First-principles data

Crystal, Theory, Remark, Segregation energy from its most stable site in bulk Rh (negative if bound) [eV]
nitrogen diffusion along the Σ5 (210)[001] symmetric tilt grain boundary in fcc rhodium, RPBE, the same calculation in r2SCAN missed its lab check, -1.05